We ran BEEF-vdW on lanthanum copper sulfide (LaCuS2) [P3m1] (+0.75% shear strain between [0001] and [1-100]) and found that its strain energy is 0.059 meV/atom and its shearing stress is 0.124 GPa.
We ran PBEsol on indium gallium aluminum nitride (InGaAlN3) [Cm] (+1.6% biaxial strain in the (010) plane) and found that its strain energy is 6.641 meV/atom and its direction-averaged in-plane stress σip (positive for tension) is 5.709 GPa.
We ran WC on zinc-blende aluminum phosphide (+1% biaxial strain in the (110) plane, other dimensions held) and found that its strain energy is 2.653 meV/atom and its direction-averaged in-plane stress σip (positive for tension) is 2.029 GPa.
When barium platinum arsenide (BaPt2As) [I-42d] (-3% uniaxial strain along [110]) is calculated with PBEsol, the strain energy is 2.483 meV/atom and the axial stress under uniaxial loading (tensile positive) is -0.973 GPa.
We ran r²SCAN+D3(BJ)-ATM on Rb2KTeH [P4/mmm] (+1% uniaxial strain along [100]) and found that its strain energy is 0.358 meV/atom and its axial stress under uniaxial loading (tensile positive) is 0.345 GPa.
When indium phosphide (-2.25% biaxial strain in the (110) plane) is calculated with Vashishta (force field), the strain energy is 9.817 meV/atom and the direction-averaged in-plane stress σip (positive for tension) is -2.743 GPa.
We ran vdW-DF on Y4Se3SCl4 [Fmm2] (+2.25% shear strain between [100] and [001]) and found that its strain energy is 0.256 meV/atom and its shearing stress is 0.118 GPa.
When scandium indium sulfide (ScInS2) [R-3m] (-0.5% biaxial strain in the (0001) plane) is calculated with r2SCAN, the strain energy is 0.479 meV/atom and the direction-averaged in-plane stress σip (positive for tension) is -0.567 GPa.
We ran r2SCAN on AlSb [F-43m] (-3.6% biaxial strain in the (001) plane, other dimensions held) and found that its strain energy is 32.88 meV/atom and its direction-averaged in-plane stress σip (positive for tension) is -5.352 GPa.
When indium gallium oxide (InGaO3) [R3c] (+1.5% biaxial strain in the (0001) plane) is calculated with r2SCAN, the strain energy is 6.359 meV/atom and the direction-averaged in-plane stress σip (positive for tension) is 6.090 GPa.
We ran WC on wurtzite cadmium selenide (-1.5% uniaxial strain along [11-20]) and found that its strain energy is 0.976 meV/atom and its axial stress under uniaxial loading (tensile positive) is -0.609 GPa.
We ran PBEsol on strontium aluminum arsenide (Sr3Al2As4) [C2/c] (+0.75% biaxial strain in the (100) plane) and found that its strain energy is 0.883 meV/atom and its direction-averaged in-plane stress σip (positive for tension) is 0.703 GPa.
When Ta4W intermetallic [R-3m] (-3% uniaxial strain along [11-20]) is calculated with SOGGA (remark: doubtful), the strain energy is 10.30 meV/atom.
We ran PET-OMAD-S (machine-learned potential) on infinite-layer SrCuO2 (+1.5% uniaxial strain along [100]) and found that its strain energy is 1.648 meV/atom and its axial stress under uniaxial loading (tensile positive) is 2.691 GPa.
When Si2CGe [Pmm2] (-2.25% uniaxial strain along [010]) is calculated with PET-MAD-S 1.6 (machine-learned potential), the strain energy is 4.096 meV/atom and the axial stress under uniaxial loading (tensile positive) is -3.744 GPa.
When palladium thallium fluoride (PdTl2F6) [Fm-3m] (-2.25% uniaxial strain along [110], other dimensions held) is calculated with r2SCAN, the strain energy is 0.976 meV/atom and the axial stress under uniaxial loading (tensile positive) is -0.832 GPa.
When zinc cadmium gallium oxide (ZnCdGa4O8) [C2/m] (+3.6% shear strain between [001] and [010]) is calculated with MACE-MPA-0 (machine-learned potential), the strain energy is 2.145 meV/atom and the shearing stress is 1.685 GPa.
When Zn2STe [R3m] (+1.8% shear strain between [0001] and [1-100]) is calculated with Stillinger-Weber (force field), the strain energy is 0.651 meV/atom and the shearing stress is 0.484 GPa.
We ran PBEsol on AuAgCl6 [P312] (+3.38% shear strain between [0001] and [1-100]) and found that its strain energy is 0.781 meV/atom and its shearing stress is 0.319 GPa.
When TaNbBi2 intermetallic [Pmm2] (+1% biaxial strain in the (010) plane) is calculated with rev-vdW-DF2, the strain energy is 1.273 meV/atom and the direction-averaged in-plane stress σip (positive for tension) is 0.768 GPa.
We ran PBEsol on KSrCO3F [P-6m2] (-3% biaxial strain in the (0001) plane) and found that its strain energy is 13.19 meV/atom and its direction-averaged in-plane stress σip (positive for tension) is -4.418 GPa.
We ran r2SCAN on Cd2Zn3S3Se2 [Imm2] (+2% biaxial strain in the (010) plane) and found that its strain energy is 6.528 meV/atom and its direction-averaged in-plane stress σip (positive for tension) is 2.249 GPa.
We ran r²SCAN+D3(BJ)-ATM on francium lutetium silver bromide (Fr2LuAgBr6) [Fm-3m] (+0.75% uniaxial strain along [110]) and found that its strain energy is 0.167 meV/atom and its axial stress under uniaxial loading (tensile positive) is 0.205 GPa.
When rubidium scandium oxide (RbScO2) [P63/mmc] (+2% uniaxial strain along [1-100]) is calculated with MS0, the strain energy is 4.022 meV/atom and the axial stress under uniaxial loading (tensile positive) is 3.869 GPa.
We ran r2SCAN on HfZrO4 [Pmmn] (+0.75% shear strain between [010] and [100]) and found that its strain energy is 0.349 meV/atom and its shearing stress is 1.332 GPa.
We ran LDA on In3GaTe2Se2 [R3m] (+0.75% shear strain between [1-100] and [11-20]) and found that its strain energy is 0.121 meV/atom and its shearing stress is 0.172 GPa.
We ran PBEsol on strontium calcium oxide (Sr3CaO4) [Pm-3m] (+1% uniaxial strain along [001]) and found that its strain energy is 0.751 meV/atom and its axial stress under uniaxial loading (tensile positive) is 1.624 GPa.
We ran PET-OMAD-S (machine-learned potential) on AlB5N6 [P3m1] (+1.5% biaxial strain in the (0001) plane) and found that its strain energy is 7.569 meV/atom and its direction-averaged in-plane stress σip (positive for tension) is 11.84 GPa.
We ran r2SCAN on strontium calcium bromide (Sr3CaBr8) [I4/mmm] (+3% uniaxial strain along [001]) and found that its strain energy is 5.466 meV/atom and its axial stress under uniaxial loading (tensile positive) is 1.743 GPa.
We ran r²SCAN+D3(BJ) on gallium lead bromide (Ga2PbBr6) [R3] (-4.5% biaxial strain in the (0001) plane, other dimensions held) and found that its strain energy is 14.69 meV/atom and its direction-averaged in-plane stress σip (positive for tension) is -1.863 GPa.
We ran r²SCAN+D4 on NaSrAlH6 [F-43m] (+3% shear strain between [001] and [110]) and found that its strain energy is 0.855 meV/atom and its shearing stress is 0.824 GPa.
We ran PBEsol on strontium gold bismuth oxide (Sr2AuBiO6) [C2/m] (+0.8% biaxial strain in the (010) plane) and found that its strain energy is 0.854 meV/atom and its direction-averaged in-plane stress σip (positive for tension) is 1.134 GPa.